| Compound | Symmetry | Case | Method | Remark | Result |
|---|---|---|---|---|---|
| Hf-O bond breaking by F⁻(aq) in HfO$_2$ modeled as a Hf(OH)$_3$-OHf(OH)$_3$ cluster | - | 3 added explicit waters, c(etchant) = 1 mol/L, via initial addition of the new group to the metal | ωB97M-V/SMD//B3LYP-D4 | this method missed its lab check; includes the metal's uptake of water; the metal may hold too few waters; forms with a further bridge, which can be much lower, were left out | relative electronic energy of the pre-reactive complex (separated reactants set to zero) -157.0 kJ mol⁻¹; electronic energy of transition state 1 (hafnium–fluorine bond formation) referenced to the infinitely separated reactants -129.1 kJ mol⁻¹; electronic energy, with respect to the isolated reactants, of the intermediate with the bond unbroken and a new group other than H2O bound to the metal centre -216.1 kJ mol⁻¹; relative electronic energy of TS2 (Hf-O scission, separated reactants as zero) -162.8 kJ mol⁻¹; ΔE$_{elec}$ of the product complex vs. separated reactants -163.0 kJ mol⁻¹ |
| amorphous In-Zn oxide (In:Zn = 1:5) | - | O atom (bonded to 1 In and 3 Zn; 2.75 Å from the defect) at interstitial H (charge -1; as H on metal; nearest metals Zn at 1.7 Å, In at 1.9 Å, In at 2.8 Å, Zn at 2.8 Å and Zn at 2.9 Å) | LAK on r2SCAN geometries | such values missed their lab check; a learned potential made the glass; usually not the lowest form at this charge | C_Q (e²qQ/h) of ¹⁷O -2.89 MHz |
| amorphous-phase Na$_2$Si$_2$O$_5$ | - | one He atom, at one cell's bottleneck, in a ring of 4 Na, 1 Si and 5 O atoms, centred 1.21 Å from the nearest atom of the undisturbed glass, closest contact He to Na 1.92 Å | rev-vdW-DF2 on r2SCAN+rVV10 geometries | not checked against measurements; a learned potential made the glass; bonds of the glass change | overall permeation barrier along the optimal minimum-energy path (MEP) through the glass, referenced to the isolated gas species 0.67 eV; activation energy for diffusion, from the most stable site to the top of the easiest path through the glass 0.70 eV |
| bare Ti(0001) substrate | - | ordered monolayer of the phosphonic acid C8H19O3P (R-PO(OH)2 → RPO3H* + ½ H2, R = octyl) | optB88-vdW on rev-vdW-DF2 geometries | not checked against measurements; r2SCAN+rVV10's magnetism here may be an artefact; a small difference, which magnifies errors; at one density or more, a packing with broken molecules is lower, so the layer may not last; at one density or more, without spin, though the layer may be magnetic; at one density or more, a packing that reacted further is lower, so the layer may not last | differential reaction energy per molecule from 3.37 to 3.85 molecules/nm² (negative = favorable) -4.3 eV |
| bare Cu(100) | - | Cl atom (bonded to 4 Cu of the surface) of reacted Si2Cl6 (split into Cl5Si2 (on Cu) and Cl (on Cu)), coverage 0.99 per nm² | r2SCAN on r2SCAN+rVV10 geometries | other products may be lower | Bader atomic charge q(Cl) in the electronic ground state -0.57 e; Bader charge of Cl with the core hole (hole charge included) -0.05 e; gain in QTAIM electron population of the adsorbate due to the core hole (exaggerates the charge transfer) 0.55 |
| breakup of surface-bound Ir(CH$_2$CCH$_2$)(CO)$_3$ into adsorbed Ir(CO)$_3$ and CH$_2$CCH$_2$ fragments on the (111) face of iridium already carrying 6.2 CH$_3$C per square nanometer | - | in-plane cell area 1.61 nm² | RPBE//rev-vdW-DF2 | - | activation barrier for the back reaction starting from separately adsorbed products 1.09 eV |
| β-Si$_3$N$_4$(10-10) after adsorption of 4.5 hydrogen atoms per nm² on the clean surface | - | surface area of 1.32 nm² per cell | HSE06//r2SCAN+rVV10 | a rebuilt layer, which a real surface needn't reach | energy of the highest occupied electronic state in the slab's upper half, with the vacuum level at zero -5.80 eV; lowest empty level of the top half of the slab, measured from vacuum -1.88 eV |
| bare C54-TiSi2(001) | - | surface Si atom (bonded to 2 Si and 4 Ti, and to Si of the adsorbate; 0.1 Å below the adsorbate-free surface's top heavy atom; one of 2 alike) beside reacted SiCl2 (split into Si (on Si and Ti) and 2 × Cl (on Ti)), coverage 0.64 per nm² | RPBE ΔSCF on r2SCAN+rVV10 geometries | its lab check passed, but had no case like this; the thin slab distorts; the surface is metastable, as it has a lower form; other products may be lower | Si 2p3/2 binding energy (referenced to the Fermi level, calibrated to one measured line) 99.14 eV; ΔBE(Si 2p3/2) vs. the substrate peak 0.06 eV |
| surface reaction BF$_3$_ads → BF$_2$_ads + F_ads on single-crystal Rh(100) | - | - | RPBE//rev-vdW-DF2 | not checked against measurements | surface reaction energy ΔE, each adsorbate in its own cell 0.88 eV |
| amorphous Ga-Zn-O with Ga:Zn = 1:5 | - | O atom (bonded to 4 Zn; 3.31 Å from the defect) at an O vacancy (charge +2; the missing O was bonded to 4 Zn; nearest metals Zn at 2.0 Å, Zn at 2.2 Å, Zn at 2.6 Å, Zn at 2.9 Å and Zn at 3.3 Å) | HSE06 on r2SCAN geometries | such values missed their lab check; a learned potential made the glass | C_Q (e²qQ/h) of ¹⁷O 3.83 MHz |
| bixbyite indium(III) oxide | Ia-3 | Zn on the In site paired with Al on the In site (Zn$_{\mathrm{In}}$–Al$_{\mathrm{In}}$), charge 0, spin 1/2, on the In site with 6 O at a mean 2.18 Å and the In site with 6 O at a mean 2.19 Å, about C1 symmetry, nucleus: In with 6 O at 2.13 to 2.27 Å, 4.89 Å from the atom with the most spin | PBEsol on HSE06 geometries | a lower, rearranged state exists; the isotropic part lacks core polarization | A$_{iso}$(¹¹⁵In) -33.3 MHz; ¹¹⁵In anisotropic HF coupling A$_{aniso}$ (A∥ = A$_{iso}$ + 2A_aniso) 1.67 MHz |
| a-In–Ga–Zn–O with cation ratio In:Ga:Zn = 2:1:3 | - | O atom (bonded to 2 Ga and 1 Zn; 3.74 Å from the defect) at an O vacancy holding one H (charge -1; as H on metal; the missing O was bonded to 1 In and 3 Zn; nearest metals In at 1.6 Å, Zn at 2.0 Å, Zn at 2.0 Å, Zn at 2.2 Å and Zn at 3.1 Å) | r²SCAN | not checked against measurements; a learned potential made the glass; it may ionize in a larger cell; metals trap two of the electrons, and in HSE06 such forms are almost never as stable as charge +1; without the cell's charged background, about 0.2 eV higher per unit of positive charge; with the core hole its sign may differ | O 1s XPS binding energy shift (initial-state approximation) referenced to the mean of all O sites in the defect-free film 0.24 eV; O 1s binding energy shift in the initial-state approximation, relative to the same atom without the defect -0.10 eV |
| wurtzite GaN | P63mc | Fe on Ga's site next to Li on Ga's site, in its lowest form at each charge | HSE | not checked against measurements | trace of the relaxation volume tensor for q = -2, E$_F$ at the VBM 2.6 Å³; relaxation volume ΔV$_{rel}$ of the -2 charge state, Fermi energy at the conduction band edge -9.6 Å³; change in formation energy per unit tensile biaxial strain in the (001) plane for charge state -2 with the Fermi level at the valence band maximum -24 meV/%; strain derivative of the defect formation energy for uniaxial stress along [100] (tensile strain positive), charge state -2, E$_F$ at the VBM, minimum over defect orientations -12 meV/%; formation energy change per unit tensile strain under [100] uniaxial stress, highest value over orientations, q = -2, E$_F$ at the valence band maximum -6 meV/% |
| amorphous In-Ga oxide (In:Ga = 1:1) | - | O atom (of a hydroxyl; neighbours In at 2.22 Å (which has 5 O), In at 2.23 Å (5 O), In at 2.23 Å (6 O); H at 1.019 Å; 1.02 Å from the defect) at interstitial H (charge +1; as a hydroxyl; nearest metals Ga at 2.4 Å, In at 2.6 Å, In at 2.6 Å, In at 2.7 Å and In at 2.9 Å) | r²SCAN | not checked against measurements; a learned potential made the glass; without the cell's charged background, about 0.2 eV higher per unit of positive charge; with the core hole its sign may differ | O 1s XPS binding energy shift (initial-state approximation) referenced to the mean of all O sites in the defect-free film 1.06 eV; O 1s binding energy shift in the initial-state approximation, relative to the same atom without the defect 1.50 eV |
| gas-phase adduct of SiH(CH$_3$)(OH)$_2$ with H$_2$O preceding protonolysis to SiH(OH)$_3$ and CH$_4$ | - | S = 0 | PBE0-D3(BJ)//ωB97X-D3(BJ) | not checked against measurements | 298 K enthalpy referenced to the isolated reactants -26.3 kJ mol⁻¹ |
| B1 tantalum carbide | - | Au on the Ta site (Au$_{\mathrm{Ta}}$) | GGA-PBEsol | a doubtful electronic state; not checked against measurements | ΔE^f (hydrostatic, ΔV/V$_0$ = -1.5%) 121 meV; ΔE^f (hydrostatic, ΔV/V$_0$ = +1.5%) -122 meV; formation energy shift under -2% in-plane biaxial strain on (001) 178 meV; strain-induced shift in formation energy, uniaxial stress along [100], ε = -1% 46 meV; strain-induced shift in formation energy, uniaxial stress along [100], ε = +1% -72 meV |
| hydroxylated anatase TiO$_2$(001) at a terminal OH coverage of 4.7 nm⁻² | - | surface O atom (bonded to H and Ti, and to Ti of the adsorbate; donating an H bond to O; 0.3 Å below the adsorbate-free surface's top heavy atom) beside the adsorbed product of the step O-TiF3* + H2O → O-TiF2(OH)* + HF (earlier: TiF4 binds at O-H and loses F as HF), θ = 0.78 nm⁻² | r2SCAN+rVV10 | the real surface's full reconstruction is left out; the product may have lower forms | d_O-H 0.99 Å; d_O-Ti 1.95 Å; oxygen–titanium bond distance to the adsorbate 2.00 Å; H-to-acceptor separation in the H bond donated to oxygen 1.62 Å |
| product complex of the gas-phase protolysis Ti(N(CH3)2)2Cl2 + N2H4 → Ti(N(CH3)2)(NH2NH)Cl2 + HN(CH3)2 | - | S = 0 | PBE0-D3(BJ)//ωB97X-D3(BJ) | not checked against measurements | 298 K enthalpy referenced to the isolated reactants -73.1 kJ mol⁻¹ |
| the reaction Ru(dmbd)(CO)3* → Ru(CH3C(CH2)C(CH2)CH2)(CO)3* + H* on Al-terminated RuAl(100) precovered with 6.2 CH3 per nm² | - | 1.61 nm² cell, dmbd: 2,3-dimethylbutadiene | harmonic transition-state theory on RPBE//rev-vdW-DF2 | the barrier may be too high, as the path starts above the reactants' lowest state; may be too fast, as any rise to the separated fragments isn't counted | log₁₀ of the reaction probability per gas-surface collision at 300 °C, without blocking by the layer -49.7 |
| bromine-modified Y$_2$O$_3$(111) (bixbyite, bare starting surface, 1.5 substitutions/nm², each replacing one O with 2 Br) | - | reaction O(surface) + 2 HBr(g) → 2 Br(surface) + H2O(g), surface area of 1.94 nm² per cell | (RPA+rSE)@PBEsol//r2SCAN+rVV10 | not checked against measurements; rSE may overbind here | ΔE$_r$ averaged over coverage from 0 to this value -3.61 eV |
| Ru at the Σ5 symmetric tilt grain boundary with [001] tilt axis and (210) GB plane in bcc W | - | one solute per 0.90 nm² of boundary area | r²SCAN | only its sign was checked against measurements | solute-induced change in the work of separation per solute atom in the Rice-Wang model, lowest-energy site on either fracture surface (negative = embrittling) -0.36 eV; change in ideal work of separation per area, solute in its most stable free-surface site on either side -0.06 J m⁻² |
| polar Pca2₁ phase of ZrO$_2$ with 6.25 cat.% Al and Cl on 3.12% of anion sites | - | zero stress, one Zr$_{30}$Al$_2$O$_{62}$Cl$_2$ SQS supercell, coherent switching path through the t-phase | r2SCAN+rVV10 | not checked against measurements; the reversed state isn't stable | ΔE‡ to reach the t phase 25.6 meV per formula unit |
| amorphous In-Ga-O with In:Ga = 1:5 | - | Ga atom (neighbours O at 1.80, 1.85 and 1.86 Å; H at 1.68 Å; nearest metal Ga at 3.08 Å; 1.68 Å from the defect) at an O vacancy holding two H (charge 0; as two H on metals; the missing O was bonded to 3 Ga; nearest metals Ga at 1.9 Å, Ga at 2.0 Å, Ga at 2.1 Å, Ga at 3.7 Å and Ga at 3.9 Å) | r²SCAN | such values missed their lab check; a learned potential made the glass; the sign means little, as η is near 1 | ⁷¹Ga C_Q 15.8 MHz; quadrupole asymmetry parameter η 0.93 |
| MoO$_2$I$_2$* on CH$_3$-precovered Mo(110), 7.1 CH$_3$ nm⁻² | - | in-plane cell area 1.12 nm² | rev-vdW-DF2 | - | d$_{min}$(Mo_ads-Mo_surf) 2.57 Å; minimum adsorbate–surface I–Mo distance 2.88 Å; minimum adsorbate–surface O–Mo distance 2.04 Å; longest Mo–I bond in the adsorbed species 2.89 Å; longest Mo–O bond in the adsorbed species 2.24 Å |
| a-In–Ga–Zn–O with cation ratio In:Ga:Zn = 1:4:1 | - | O atom (neighbours Ga at 1.89 Å (which has 4 O), Ga at 1.96 Å (4 O), Ga at 1.98 Å (4 O), Zn at 2.19 Å (4 O); 3.83 Å from the defect) at an O vacancy (charge +2; the missing O was bonded to 3 Ga; nearest metals Ga at 2.4 Å, Ga at 2.8 Å, Ga at 2.9 Å, Ga at 3.2 Å and Ga at 3.3 Å) | HSE06 ΔSCF on r2SCAN geometries | not checked against measurements; a learned potential made the glass; includes a lasting rearrangement of the glass; without the cell's charged background, about 0.2 eV higher per unit of positive charge | O 1s chemical shift in binding energy, referenced to the average of all O sites in the defect-free film 1.30 eV |
| quartz (silica) | P3$_2$21 | Ge on the Si site paired with Al on the Si site (Ge$_{\mathrm{Si}}$–Al$_{\mathrm{Si}}$), total magnetic moment 1 μB for q = 0 and 0 μB for q = -1 | DD-r2SCAN | - | acceptor ionization energy (−/0) 3.11 eV; transition level ε(−/0) measured down from the CBM 7.47 eV |
| first transition state in the aqueous cleavage of the Si-N bond of Si(CH2SiH3)(OH)2-NHSiH3 (a cluster model of SiCN) by HO2⁻ (keeping its O-O bond) | - | 3 further explicit waters, etchant at 1 mol/L, associative path; at this point: Si-O forms | B3LYP-D4/C-PCM | - | r(Si–N_leaving) 1.724 Å; absolute value of the imaginary frequency 82 cm-1; length of the forming Si–O bond 2.506 Å; angle between the incoming and leaving groups at the reaction center 77 degrees |
| HfO$_2$:Ce (Pca2₁, Ce on 12.5% of cation sites) | - | (111) film, in-plane biaxial strain 0%, a single quasi-random Hf$_{28}$Ce$_4$O$_{64}$ configuration, best (lowest) unconstrained path found for reversing P in 32 f.u. | GGA-PBEsol | not checked against measurements | ferroelectric switching energy barrier 49.4 meV per formula unit |
| H-terminated Si(110) (one H per surface Si atom) | - | etch step (*Si)(*SiH)2Si(OH) + H2O(g) + NH3(g) → (*SiH)2Si(OH)2 + *SiH + NH3(g) (H2O breaking the Si-Si back bond, with NH3 as the proton's relay), simulation cell of 1.25 nm² | r2SCAN+rVV10 | not checked against measurements | coadsorption energy E$_{coads}$ of both reactant molecules (negative = bound) -0.94 eV; reaction energy from separated reactants to separated products -0.53 eV; ΔE$_{rxn}$ from isolated reactants to adsorbed products (before desorption) -0.70 eV; energy required to desorb the volatile reaction product 0.17 eV |
| Ge(111) with one Br on each top Ge atom | - | etch step (*Ge)2GeBr2 + HF(g) → (*Ge)GeBr2F + *GeH (HF breaking the Ge-Ge back bond; once the site has reacted with 1 Br2), surface area of 1.25 nm² per cell | r2SCAN+rVV10 | this method missed its lab check on barriers; a barrierless path may exist; a higher saddle may lie on the way; an adsorbed atom starts beneath the surface; includes the strain of a crowded layer; its electronic state is in doubt; other bonds change too; the path was followed in a higher electronic state; the saddle covers only a later part of the step; the saddle covers only part of the step | reverse barrier 0.57 eV |
| amorphous Ga-Zn-O with Ga:Zn = 1:1 | - | Zn atom (bonded to 4 O; 3.46 Å from the defect) at an O vacancy (charge 0; the missing O was bonded to 2 Ga and 1 Zn; nearest metals Ga at 1.2 Å, Ga at 1.6 Å, Zn at 2.1 Å, Zn at 2.8 Å and Ga at 3.2 Å) | HSE06 on r2SCAN geometries | such values missed their lab check; a learned potential made the glass | electric quadrupole interaction constant C_Q(⁶⁷Zn) -29.1 MHz |
| La,Cl-codoped monoclinic ZrO$_2$ (P21/c) with La on 6.25% of cation sites and Cl on 3.12% of anion sites | - | 0 GPa, Zr$_{30}$La$_2$O$_{62}$Cl$_2$ quasirandom supercell, single configuration | GGA-PBEsol | not checked against measurements | tr(ε$_∞$)/3 5.37 |